Simulation summary

formula	functional	remark	result
ZnTe, doped with 10^17.35 cm⁻³ Li and 10^20.7 cm⁻³ S, grown at 770 °C with anion share 1	VASP (PBEsol)	-	log₁₀ of the free-hole density nh in cm⁻³ 19.00; log₁₀ of the concentration of compensating charges in cm⁻³ 13.53; chemical potential excess over saturation 0.0545 eV
SnSe with Ag impurities at 10^20 cm⁻³, grown at 700 °C under conditions corresponding to 1 on a scale from anion-poor (0) to anion-rich (1)	our DFT code (r2SCAN)	-	log₁₀ of the free-hole density nh in cm⁻³ 20.44; log₁₀ of the concentration of compensating charges in cm⁻³ 16.57; chemical potential excess over saturation -0.0394 eV
MoSe2 with Nb impurities at 10^20.3 cm⁻³, grown at 700 °C under conditions corresponding to 0.85 on a scale from anion-poor (0) to anion-rich (1)	our DFT code (r2SCAN)	-	log₁₀ of the free-hole density nh in cm⁻³ 20.30; acceptor transition level relative to the VBM 0.0840 eV; chemical potential excess over saturation -0.113 eV
10% MoSe2-alloyed WSe2:Nb (N_Nb = 10^20.6 cm⁻³, T_growth = 1100 °C, anion share = 0.6)	VASP (PBEsol with hybrid band edges)	-	log₁₀ of the free-hole density nh in cm⁻³ 20.60; log10 concentration at the solubility limit (at./cm³) 20.85; chemical potential excess over saturation -0.164 eV
Ge:Ga (N_Ga = 10^20.36 cm⁻³, T_growth = 900 °C)	our DFT code (r2SCAN)	-	log₁₀ of the free-hole density nh in cm⁻³ 20.36; acceptor transition level relative to the VBM 0.00847 eV
WS2 with 30% MoS2, doped with 10^19.5 cm⁻³ Nb, grown at 900 °C with anion share 1 and 10^−4 bar of hydrogen, annealed at 550 °C	VASP (PBEsol with hybrid band edges)	hydrogen from H2 or its compound with the anion, whichever gives it the lower chemical potential	log₁₀ of the free-hole density nh in cm⁻³ 18.29; acceptor transition level relative to the VBM 0.184 eV; chemical potential excess over saturation -0.496 eV
solid solution of 25 mol% MoS2 in WS2, Ta-doped at a level of 10^20.62 cm⁻³, grown under hydrogen (10^−4 bar, 1100 °C, anion share 1) and thermally annealed at 675 °C	our DFT code (r2SCAN)	hydrogen from H2 or its compound with the anion, whichever gives it the lower chemical potential	log₁₀ of the free-hole density nh in cm⁻³ 20.62; chemical potential excess over saturation 0.00744 eV
Al-doped 4H-SiC (N_Al = 10^19.95 cm⁻³, T_growth = 1900 °C, anion share = 1)	VASP (PBEsol with hybrid band edges)	-	log₁₀ of the free-hole density nh in cm⁻³ 17.51; acceptor transition level relative to the VBM 0.354 eV; chemical potential excess over saturation -0.0111 eV
BP with Be impurities at 10^19 cm⁻³, grown at 1100 °C under conditions corresponding to 0.5 on a scale from anion-poor (0) to anion-rich (1)	VASP (PBEsol with hybrid band edges)	-	log₁₀ of the free-hole density nh in cm⁻³ 18.76; log₁₀ of the concentration of compensating charges in cm⁻³ 14.72; log10 concentration at the solubility limit (at./cm³) 18.90; chemical potential excess over saturation 0.0536 eV
GaSb, doped with 10^18.83 cm⁻³ Zn, grown at 400 °C with anion share 0.6 and 10^−1 bar of hydrogen, annealed at 400 °C	HSE (33% exact exchange) defect energies in mass action	-	log₁₀ of the free-hole density nh in cm⁻³ 18.83; chemical potential excess over saturation -0.522 eV
GaSe with Cd impurities at 10^17.5 cm⁻³, grown at 700 °C under conditions corresponding to 1 on a scale from anion-poor (0) to anion-rich (1)	VASP (PBEsol)	-	log₁₀ of the free-hole density nh in cm⁻³ 17.39; acceptor transition level relative to the VBM 0.0635 eV; log₁₀ of the concentration of compensating charges in cm⁻³ 15.63; chemical potential excess over saturation -0.0558 eV
ZnTe, doped with 10^20.2 cm⁻³ Sb and 10^17 cm⁻³ Cl, grown at 400 °C with anion share 0.3	VASP (PBEsol)	-	log₁₀ of the free-hole density nh in cm⁻³ 20.20; log₁₀ of the concentration of compensating charges in cm⁻³ 15.99; chemical potential excess over saturation 0.658 eV
WS2 with Nb impurities at 10^20.7 cm⁻³, grown at 700 °C under conditions corresponding to 1 on a scale from anion-poor (0) to anion-rich (1)	our DFT code (r2SCAN)	-	log₁₀ of the free-hole density nh in cm⁻³ 20.70; chemical potential excess over saturation 0.203 eV
Si:Ga (N_Ga = 10^19.83 cm⁻³, T_growth = 1100 °C)	VASP (PBEsol with hybrid band edges)	-	log₁₀ of the free-hole density nh in cm⁻³ 19.83; acceptor transition level relative to the VBM 0.0431 eV
germanium–silicon with 35% silicon content, grown at 750 °C and doped with gallium to 10^20.12 atoms/cm³ and tin to 10^20 atoms/cm³	our DFT code (r2SCAN)	-	log₁₀ of the free-hole density nh in cm⁻³ 20.12; chemical potential excess over saturation -0.140 eV
Si, doped with 10^20.31 cm⁻³ B, grown at 500 °C with 10^0 bar of hydrogen, annealed at 500 °C	our DFT code (r2SCAN)	-	log₁₀ of the free-hole density nh in cm⁻³ 20.30; chemical potential excess over saturation 0.628 eV